DFT results

Q: What does r2SCAN meta-GGA give for the triclinic Mo4Cr4Tc4Si23(100) surface in P1, #1 (spin-restricted) (remark: may be polar)?
A: The surface energy is 2.19 J/m2.